Simulation summary

* rhombohedral Zn2In2S5 (No. 160): r2SCAN and r2SCAN+rVV10 low-frequency dielectric constant 12.3